RuNbO4 (Cmmm), (100) slab, 6.5 Å film
functional: SevenNet-0 (machine-learned potential)
surface energy σ: 1.00 J m⁻²

Li2PdO2 (Immm), (010) surface, 7.6 Å film
functional: PW91
remark: doubtful: it includes the strain energy of another functional's geometry
surface energy σ: 0.61 J m⁻²

HfTiSi4 (C2/m), (001) slab, 21.7 Å film
functional: GGA-PBE
surface energy σ: 1.48 J m⁻²

In2GaPSb2 (Imm2), (010) slab, 13.3 Å film
functional: SCAN
remark: doubtful: it includes the strain energy of another functional's geometry
surface energy σ: 0.49 J m⁻²